Simulation summary

Q: What does MACE-MPA-0 (machine-learned potential) give for Au$_2$CuAl$_3$ in P$\bar{3}$m1, No. 164?
A: The formation energy per atom is -0.2 eV per atom.